When PtPdFe2Te8 in C2/m is calculated with r²SCAN (remark: doubtful: it includes the strain energy of another functional's geometry), the energy of mixing from FePdTe4 and FePtTe4 in the P2/m structure is 0.478 meV/atom.